Simulation summary

Crystal & Space group & System & Theory & Remark & E_form [eV] \\
\hline
VW2NbS8 & Pmm2, orthorhombic & neutral S-site vacancy (v_S) (site 3 of 4), pure-element reservoirs, 24-atom supercell & DFT-PBE & doubtful: it includes the strain energy of another functional's geometry & 3.21 \\
Li3Ga2 & R-3m & neutral C interstitial, 35-atom cell, Ga-rich & DFT-r2SCAN & doubtful: it includes the strain energy of another functional's geometry & 2.91 \\
MgCuSn & F-43m & neutral Mg vacancy, 24-atom cell, from the pure elements & revTPSS & doubtful: it includes the strain energy of another functional's geometry & 1.97 \\
TaMoSSe3 & P3m1, trigonal & neutral Mo-site vacancy (V_Mo), pure-element reservoirs, 24-atom supercell & PBE+D3(BJ) & - & 5.23 \\
TaNbO5 & C2/m, monoclinic & neutral Ta-site vacancy (V_Ta), pure-element reservoirs, 28-atom supercell & PET-OMat-S (machine-learned potential) & - & 16.78 \\
AlB2N2P & Imm2, orthorhombic & neutral B-site vacancy (V_B) (next to 4 N), pure-element reservoirs, 30-atom supercell & DFT-PBEsol & - & -0.57 \\
Si2CO6 & C2, monoclinic & neutral Si-on-C antisite defect (Si_C), pure-element reservoirs, 36-atom supercell & SevenNet-0 (machine-learned potential) & - & -5.25 \\
AlB2-type TaB2 & P6/mmm & neutral O interstitial, 24-atom cell, Ta-rich & DFT-PBEsol & - & 2.42 \\
Mo4S3Te5 & Pm & neutral Te vacancy (site 1 of 5), 24-atom cell, from the pure elements & DFT (LDA) & doubtful: it includes the strain energy of another functional's geometry & 2.87 \\
Al2O3 & R-3 & neutral O vacancy, 40-atom cell, Al-rich & PBE+D4 & doubtful: it includes the strain energy of another functional's geometry & 1.86 \\
TiIrSi2 & P2_1/m, monoclinic & neutral Ti-site vacancy (V_Ti), pure-element reservoirs, 32-atom supercell & MACE-MPA-0 (machine-learned potential) & - & 1.51 \\
rock-salt ScAs & Fm-3m & neutral As vacancy, 32-atom cell, As-rich & PET-MAD-S 1.6 (machine-learned potential) & - & 3.56 \\
Si4Ge3C & P-43m, cubic & neutral native C interstitial (C_i), pure-element reservoirs, 32-atom supercell & MACE-MPA-0 (machine-learned potential) & - & 1.33 \\
ZrSi5N8 & I-4, tetragonal & neutral N-site vacancy (V_N) (next to 2 Si), pure-element reservoirs, 28-atom supercell & SevenNet-l3i5 (machine-learned potential) & - & 3.34 \\
ScInN2 & P3m1, trigonal & neutral Sc-site vacancy (V_Sc), (0001) biaxial strain ε = -2%, 36-atom cell, relative to the pure elements & MACE-MPA-0 (machine-learned potential) & - & 7.09 \\
beta-zirconium nitride iodide & - & neutral Zr-site vacancy (V_Zr), pure-element reservoirs, 24-atom supercell & r2SCAN+D3(BJ) & - & 10.47 \\
HfZrTiN3 & Imm2 & neutral Ti-on-Hf antisite, 30-atom cell, from the pure elements & PET-OMAD-S (machine-learned potential) & - & 0.14 \\
B3AlP4 & P-4m2, tetragonal & neutral P-on-B antisite defect (P_B) (site 2 of 2), pure-element reservoirs, 32-atom supercell & DFT-PBEsol & doubtful & 2.30 \\
In4Al3GaSe12 & R3 & neutral Ga-on-In antisite (site 2 of 4), 40-atom cell, from the pure elements & PET-OMat-S (machine-learned potential) & - & 0.22 \\
Al4PAsSb2 & R3m, rhombohedral & neutral As-on-P antisite defect (As_P), pure-element reservoirs, 32-atom supercell & DFT-PBE & - & 0.07 \\
calcium magnesium silicide (CaMgSi) & Pnma, orthorhombic & neutral Si-site vacancy (V_Si), pure-element reservoirs, 24-atom supercell & optB88-vdW & doubtful: it includes the strain energy of another functional's geometry & 2.43 \\
Ga2AsBi & C222, orthorhombic & neutral native Ga interstitial (Ga_i), biaxially strained by -1.5% in the (110) plane (ordered-cell indices), supercell of 32 atoms, chemical potentials of the pure elements & PBE+D3(BJ) & doubtful: it includes the strain energy of another functional's geometry & 0.85 \\
SiGe & P63/mmc & neutral Ge-on-Si antisite, 32-atom cell, Ge-rich & DFT (LDA) & doubtful: it includes the strain energy of another functional's geometry & 0.03 \\
CuAu-I ordered InGaAs2 & P-4m2, tetragonal & neutral In-on-Ga antisite defect (In_Ga), pure-element reservoirs, 32-atom supercell & MACE-MPA-0 (machine-learned potential) & - & 0.18 \\
PbSnSe2 & P1, triclinic & neutral Se-on-Pb antisite defect (Se_Pb) (site 3 of 3), pure-element reservoirs, 24-atom supercell & DFT-PBE & doubtful: it includes the strain energy of another functional's geometry & 2.11 \\
TiSi2O6 & C222, orthorhombic & neutral O-site vacancy (V_O) (next to 2 Si), pure-element reservoirs, 36-atom supercell & DFT (LDA) & - & 5.65 \\
zirconium titanate (ZrTiO4) & Pmc2_1, orthorhombic & neutral O-site vacancy (V_O) (next to 1 Ti and 2 Zr), pure-element reservoirs, 24-atom supercell & optB86b-vdW & doubtful: it includes the strain energy of another functional's geometry & 5.84 \\
Hf4C3N & Pm-3m, cubic & neutral N-site vacancy (V_N), pure-element reservoirs, 32-atom supercell & DFT-r2SCAN & - & 4.44 \\
TiTaNbC3 & I4mm, tetragonal & neutral C-site vacancy (V_C) (next to 1 Nb, 4 Ta and 1 Ti), pure-element reservoirs, 30-atom supercell & DFT-PBE & - & 0.39 \\
AgCd & Pm-3m & neutral Cd-on-Ag antisite, 32-atom cell, Ag-rich & DFT-PBEsol & - & 0.32 \\
KSnAs & P6_3mc, hexagonal & neutral O interstitial defect (O_i), pure-element reservoirs, 24-atom supercell & DFT-PBEsol & - & -2.54 \\
SiGe5N8 & Pm & neutral N vacancy (site 4 of 8), 28-atom cell, from the pure elements & DFT-r2SCAN & doubtful: it includes the strain energy of another functional's geometry & 3.02 \\